Calculated properties

gaseous H2NCH2CH2NH2, name: ethylenediamine | binary-encounter-Bethe (BEB) theory on G0W0 levels//ωB97X-D3(BJ) (remark: not checked against measurements) | Maxwellian electron-impact ionization rate coefficient at Te = 2 eV: 3e-16 m³/s | Maxwellian electron-impact ionization rate coefficient at Te = 3 eV: 2.3e-15 m³/s | Maxwellian electron-impact ionization rate coefficient at Te = 5 eV: 1.5e-14 m³/s | Maxwellian electron-impact ionization rate coefficient at Te = 10 eV: 7.7e-14 m³/s
gaseous PtMe3(NH2), name: amidotrimethylplatinum | binary-encounter-Bethe (BEB) theory on G0W0 levels//ωB97X-D3(BJ) (remark: not checked against measurements) | Maxwellian electron-impact ionization rate coefficient at Te = 2 eV: 8.4e-16 m³/s | Maxwellian electron-impact ionization rate coefficient at Te = 3 eV: 5.7e-15 m³/s | Maxwellian electron-impact ionization rate coefficient at Te = 5 eV: 3.3e-14 m³/s | Maxwellian electron-impact ionization rate coefficient at Te = 10 eV: 1.6e-13 m³/s
gaseous SnF(hmds), name: (bis(trimethylsilyl)amido)fluorotin | binary-encounter-Bethe (BEB) theory on Hartree-Fock orbitals with an ωB97M-V threshold (remark: not checked against measurements) | Maxwellian electron-impact ionization rate coefficient at Te = 2 eV: 6.4e-16 m³/s | Maxwellian electron-impact ionization rate coefficient at Te = 3 eV: 5.3e-15 m³/s | Maxwellian electron-impact ionization rate coefficient at Te = 5 eV: 3.6e-14 m³/s | Maxwellian electron-impact ionization rate coefficient at Te = 10 eV: 2e-13 m³/s
gaseous Sc(NMe2)3, name: tris(dimethylamido)scandium | binary-encounter-Bethe (BEB) theory on Hartree-Fock orbitals with an ωB97M-V threshold (remark: not checked against measurements) | Maxwellian electron-impact ionization rate coefficient at Te = 2 eV: 1.1e-15 m³/s | Maxwellian electron-impact ionization rate coefficient at Te = 3 eV: 6.9e-15 m³/s | Maxwellian electron-impact ionization rate coefficient at Te = 5 eV: 3.9e-14 m³/s | Maxwellian electron-impact ionization rate coefficient at Te = 10 eV: 1.9e-13 m³/s
gaseous Ru(EtCp)Et(CO), name: carbonyl(ethyl)(ethylcyclopentadienyl)ruthenium | binary-encounter-Bethe (BEB) theory on G0W0 levels//ωB97X-D3(BJ) (remark: not checked against measurements) | Maxwellian electron-impact ionization rate coefficient at Te = 2 eV: 1.8e-15 m³/s | Maxwellian electron-impact ionization rate coefficient at Te = 3 eV: 1e-14 m³/s | Maxwellian electron-impact ionization rate coefficient at Te = 5 eV: 5.6e-14 m³/s | Maxwellian electron-impact ionization rate coefficient at Te = 10 eV: 2.6e-13 m³/s
gaseous SiCl2I2, name: dichlorodiiodosilane | binary-encounter-Bethe (BEB) theory on G0W0 levels//ωB97X-D3(BJ) (remark: not checked against measurements) | Maxwellian electron-impact ionization rate coefficient at Te = 2 eV: 6.8e-16 m³/s | Maxwellian electron-impact ionization rate coefficient at Te = 3 eV: 5.5e-15 m³/s | Maxwellian electron-impact ionization rate coefficient at Te = 5 eV: 3.4e-14 m³/s | Maxwellian electron-impact ionization rate coefficient at Te = 10 eV: 1.6e-13 m³/s
gaseous RuCpEt(CO)2, name: dicarbonyl(cyclopentadienyl)(ethyl)ruthenium | binary-encounter-Bethe (BEB) theory on G0W0 levels//ωB97X-D3(BJ) (remark: not checked against measurements) | Maxwellian electron-impact ionization rate coefficient at Te = 2 eV: 1.1e-15 m³/s | Maxwellian electron-impact ionization rate coefficient at Te = 3 eV: 7.7e-15 m³/s | Maxwellian electron-impact ionization rate coefficient at Te = 5 eV: 4.4e-14 m³/s | Maxwellian electron-impact ionization rate coefficient at Te = 10 eV: 2.1e-13 m³/s
gaseous FeBr(CO)4, name: bromotetracarbonyliron | binary-encounter-Bethe (BEB) theory on G0W0 levels//ωB97X-D3(BJ) (remark: not checked against measurements) | Maxwellian electron-impact ionization rate coefficient at Te = 2 eV: 5.6e-16 m³/s | Maxwellian electron-impact ionization rate coefficient at Te = 3 eV: 3.9e-15 m³/s | Maxwellian electron-impact ionization rate coefficient at Te = 5 eV: 2.3e-14 m³/s | Maxwellian electron-impact ionization rate coefficient at Te = 10 eV: 1.2e-13 m³/s
gaseous Co(acac)(CO), name: (acetylacetonato)(carbonyl)cobalt | binary-encounter-Bethe (BEB) theory on G0W0 levels//ωB97X-D3(BJ) (remark: not checked against measurements) | Maxwellian electron-impact ionization rate coefficient at Te = 2 eV: 7.2e-16 m³/s | Maxwellian electron-impact ionization rate coefficient at Te = 3 eV: 4.8e-15 m³/s | Maxwellian electron-impact ionization rate coefficient at Te = 5 eV: 2.9e-14 m³/s | Maxwellian electron-impact ionization rate coefficient at Te = 10 eV: 1.5e-13 m³/s
gaseous Sc(OH), name: hydroxoscandium | binary-encounter-Bethe (BEB) theory on G0W0 levels//ωB97X-D3(BJ) (remark: not checked against measurements; spin-contaminated) | Maxwellian electron-impact ionization rate coefficient at Te = 2 eV: 2.1e-15 m³/s | Maxwellian electron-impact ionization rate coefficient at Te = 3 eV: 7.9e-15 m³/s | Maxwellian electron-impact ionization rate coefficient at Te = 5 eV: 2.7e-14 m³/s | Maxwellian electron-impact ionization rate coefficient at Te = 10 eV: 8.2e-14 m³/s
gaseous SeH(NHMe), name: hydrido(methylamido)selenium | binary-encounter-Bethe (BEB) theory on G0W0 levels//ωB97X-D3(BJ) (remark: not checked against measurements) | Maxwellian electron-impact ionization rate coefficient at Te = 2 eV: 4.4e-16 m³/s | Maxwellian electron-impact ionization rate coefficient at Te = 3 eV: 3e-15 m³/s | Maxwellian electron-impact ionization rate coefficient at Te = 5 eV: 1.7e-14 m³/s | Maxwellian electron-impact ionization rate coefficient at Te = 10 eV: 8.1e-14 m³/s
gaseous GeH3(SiH3), name: (silyl)germane | binary-encounter-Bethe (BEB) theory on G0W0 levels//ωB97X-D3(BJ) (remark: not checked against measurements) | Maxwellian electron-impact ionization rate coefficient at Te = 2 eV: 2.4e-16 m³/s | Maxwellian electron-impact ionization rate coefficient at Te = 3 eV: 2.2e-15 m³/s | Maxwellian electron-impact ionization rate coefficient at Te = 5 eV: 1.5e-14 m³/s | Maxwellian electron-impact ionization rate coefficient at Te = 10 eV: 7.7e-14 m³/s
gaseous VCl3(NiPr2), name: trichloro(diisopropylamido)vanadium | binary-encounter-Bethe (BEB) theory on G0W0 levels//ωB97X-D3(BJ) (remark: not checked against measurements) | Maxwellian electron-impact ionization rate coefficient at Te = 2 eV: 6.3e-16 m³/s | Maxwellian electron-impact ionization rate coefficient at Te = 3 eV: 5.8e-15 m³/s | Maxwellian electron-impact ionization rate coefficient at Te = 5 eV: 4.1e-14 m³/s | Maxwellian electron-impact ionization rate coefficient at Te = 10 eV: 2.2e-13 m³/s
gaseous TaO(OH), name: hydroxooxotantalum | binary-encounter-Bethe (BEB) theory on G0W0 levels//ωB97X-D3(BJ) (remark: not checked against measurements; spin-contaminated) | Maxwellian electron-impact ionization rate coefficient at Te = 2 eV: 7.5e-16 m³/s | Maxwellian electron-impact ionization rate coefficient at Te = 3 eV: 4e-15 m³/s | Maxwellian electron-impact ionization rate coefficient at Te = 5 eV: 1.8e-14 m³/s | Maxwellian electron-impact ionization rate coefficient at Te = 10 eV: 7.5e-14 m³/s
gaseous BCl2(NSi2H6), name: dichloro(disilylamino)borane | binary-encounter-Bethe (BEB) theory on G0W0 levels//ωB97X-D3(BJ) (remark: not checked against measurements) | Maxwellian electron-impact ionization rate coefficient at Te = 2 eV: 3e-16 m³/s | Maxwellian electron-impact ionization rate coefficient at Te = 3 eV: 3.1e-15 m³/s | Maxwellian electron-impact ionization rate coefficient at Te = 5 eV: 2.4e-14 m³/s | Maxwellian electron-impact ionization rate coefficient at Te = 10 eV: 1.3e-13 m³/s
gaseous Ta(NtBu)(NEt2), name: (tert-butylimido)(diethylamido)tantalum | binary-encounter-Bethe (BEB) theory on Hartree-Fock orbitals with an ωB97M-V threshold (remark: not checked against measurements) | Maxwellian electron-impact ionization rate coefficient at Te = 2 eV: 2.8e-15 m³/s | Maxwellian electron-impact ionization rate coefficient at Te = 3 eV: 1.3e-14 m³/s | Maxwellian electron-impact ionization rate coefficient at Te = 5 eV: 5.6e-14 m³/s
gaseous ZnH(SiH3), name: hydrido(silyl)zinc | binary-encounter-Bethe (BEB) theory on G0W0 levels//ωB97X-D3(BJ) (remark: not checked against measurements) | Maxwellian electron-impact ionization rate coefficient at Te = 2 eV: 3e-16 m³/s | Maxwellian electron-impact ionization rate coefficient at Te = 3 eV: 2.3e-15 m³/s | Maxwellian electron-impact ionization rate coefficient at Te = 5 eV: 1.4e-14 m³/s | Maxwellian electron-impact ionization rate coefficient at Te = 10 eV: 6.6e-14 m³/s
gaseous Ni(dmap)2, name: bis(1-dimethylamino-2-propoxo)nickel | binary-encounter-Bethe (BEB) theory on G0W0 levels//ωB97X-D3(BJ) (remark: not checked against measurements) | Maxwellian electron-impact ionization rate coefficient at Te = 2 eV: 1.4e-15 m³/s | Maxwellian electron-impact ionization rate coefficient at Te = 3 eV: 9.5e-15 m³/s | Maxwellian electron-impact ionization rate coefficient at Te = 5 eV: 5.6e-14 m³/s | Maxwellian electron-impact ionization rate coefficient at Te = 10 eV: 2.9e-13 m³/s
gaseous Ta(OH), name: hydroxotantalum | binary-encounter-Bethe (BEB) theory on G0W0 levels//ωB97X-D3(BJ) (remark: not checked against measurements) | Maxwellian electron-impact ionization rate coefficient at Te = 2 eV: 2.2e-15 m³/s | Maxwellian electron-impact ionization rate coefficient at Te = 3 eV: 9.4e-15 m³/s | Maxwellian electron-impact ionization rate coefficient at Te = 5 eV: 3.4e-14 m³/s | Maxwellian electron-impact ionization rate coefficient at Te = 10 eV: 1.1e-13 m³/s
gaseous tBu-dad, name: 1,4-di-tert-butyl-1,4-diazabutadiene | binary-encounter-Bethe (BEB) theory on G0W0 levels//ωB97X-D3(BJ) (remark: not checked against measurements) | Maxwellian electron-impact ionization rate coefficient at Te = 2 eV: 6.2e-16 m³/s | Maxwellian electron-impact ionization rate coefficient at Te = 3 eV: 5.4e-15 m³/s | Maxwellian electron-impact ionization rate coefficient at Te = 5 eV: 3.8e-14 m³/s | Maxwellian electron-impact ionization rate coefficient at Te = 10 eV: 2.1e-13 m³/s
gaseous La(NMe2)3, name: tris(dimethylamido)lanthanum | binary-encounter-Bethe (BEB) theory on Hartree-Fock orbitals with an ωB97M-V threshold (remark: not checked against measurements) | Maxwellian electron-impact ionization rate coefficient at Te = 2 eV: 1.4e-15 m³/s | Maxwellian electron-impact ionization rate coefficient at Te = 3 eV: 8.4e-15 m³/s | Maxwellian electron-impact ionization rate coefficient at Te = 5 eV: 4.5e-14 m³/s | Maxwellian electron-impact ionization rate coefficient at Te = 10 eV: 2.1e-13 m³/s
gaseous NO3, name: the neutral radical of the nitrato ligand | binary-encounter-Bethe (BEB) theory on G0W0 levels//ωB97X-D3(BJ) (remark: not checked against measurements) | Maxwellian electron-impact ionization rate coefficient at Te = 2 eV: 2.8e-17 m³/s | Maxwellian electron-impact ionization rate coefficient at Te = 3 eV: 3.8e-16 m³/s | Maxwellian electron-impact ionization rate coefficient at Te = 5 eV: 3.7e-15 m³/s | Maxwellian electron-impact ionization rate coefficient at Te = 10 eV: 2.6e-14 m³/s
gaseous Ir(OMe)2, name: dimethoxoiridium | binary-encounter-Bethe (BEB) theory on G0W0 levels//ωB97X-D3(BJ) (remark: not checked against measurements; a ground state's spin is unsure) | Maxwellian electron-impact ionization rate coefficient at Te = 2 eV: 9.5e-16 m³/s | Maxwellian electron-impact ionization rate coefficient at Te = 3 eV: 5.7e-15 m³/s | Maxwellian electron-impact ionization rate coefficient at Te = 5 eV: 3e-14 m³/s | Maxwellian electron-impact ionization rate coefficient at Te = 10 eV: 1.3e-13 m³/s
gaseous TiPh(OMe)3, name: trimethoxo(phenyl)titanium | binary-encounter-Bethe (BEB) theory on Hartree-Fock orbitals with an ωB97M-V threshold (remark: not checked against measurements) | Maxwellian electron-impact ionization rate coefficient at Te = 2 eV: 8.9e-16 m³/s | Maxwellian electron-impact ionization rate coefficient at Te = 3 eV: 6.1e-15 m³/s | Maxwellian electron-impact ionization rate coefficient at Te = 5 eV: 3.7e-14 m³/s | Maxwellian electron-impact ionization rate coefficient at Te = 10 eV: 1.9e-13 m³/s